Simulation summary

Calculations on the (0001) surface of FeTi3S6 [P-31c] (ending in half a plane of Ti over 3 S) with DFT (r2SCAN) yield an electron work function of 4.00 eV. With DFT (r2SCAN), we obtain for Fe2P-type Pd2Si(10-10) surface (terminated by Pd over Si) an electron work function of 4.68 eV. In the lab, Pd2Si (P-62m) shows a work function of 5.1 eV.